DFT results

| Compound | Symmetry | Case | Theory | Energy difference ΔE with respect to the unstrained lattice [meV/atom] | Shear stress component [GPa] |
|---|---|---|---|---|---|
| MoO$_3$ | Pna2$_1$, no. 33 | +1.5% shear, axes [001] and [010] | LDA | 0.599 | 0.897 |